Simulation summary

With G0W0 from r2SCAN, we obtain for SnAsTe3 (R3m) a reduction in band dispersion at E_F by G₀W₀ corrections to r²SCAN of 0.00 %, a width of the occupied bands in r²SCAN-based single-shot GW of 7.65 eV and a quasiparticle residue Z_F at the Fermi surface in G₀W₀ starting from r2SCAN of 0.724.
Calculations on Cu1 Ga2 Rh1 (Cmme) with r2SCAN yield a magnetization M of 0.00 Bohr magnetons per atom.
With r2SCAN+rVV10, we obtain for AgBiOTe (P4/nmm) a ρ of 9.17 g/cc, a decomposition energy (negative if stable) of 9 meV per atom and a cohesive energy (E_coh) of 3.42 eV atom⁻¹.
Calculations on Cu1 K1 S1 (Pnma) with r2SCANh yield a calculated E_g^dir of 2.70 eV, a ρ of 2.53 g/cc and a decomposition energy (negative if stable) of -27 meV per atom.
Calculations on RaMn2O(PO4)2 (C2) with r2SCAN+U yield a bulk modulus B of 66 GPa.
With r2SCAN, we obtain for the (11-21) surface of LiSrCd4 (P-6m2) a surface energy per unit area of 0.69 J/m2.
With r2SCAN, we obtain for Ca1 Co1 La2 (R3m) a formation energy of 0.04 eV atom⁻¹.
Calculations on Ag2 Mg1 S3 Se1 Si1 (Cm) with r2SCAN, harmonic yield a min ω_opt(Γ) (r2SCAN, < 0 if imaginary) of 45 1/cm, a highest zone-centre mode frequency from r²SCAN, neglecting LO–TO splitting of 498 1/cm, a lowest wavenumber of the cell-doubling phonons calculated with r2SCAN (negative if imaginary) of 24 1/cm, a phonon ω_min (r2SCAN, negative if imaginary, else 0) of 0 1/cm, an upper limit of the r2SCAN phonon spectrum of 532 1/cm and an average phonon frequency (r2SCAN) of 208 1/cm.